First-principles data

compound, symmetry, system, method, result
zinc-blende BP, F-43m, -1% uniaxial strain along [110], PBE+D3(BJ), lowest ω_opt(Γ) (< 0 if imaginary) 836.1 1/cm
Co-Ni-Cu compound Co3Ni4Cu, "P2/m, monoclinic", -, DFT (PBE), lattice constant a 4.312 Å; lattice parameter b 4.985 Å; cell parameter along the c axis 4.346 Å; ρ_calc 8.959 g/cc; nearest-neighbor distance averaged over all atoms 2.480 Å; conventional unit cell angle β 109.5 deg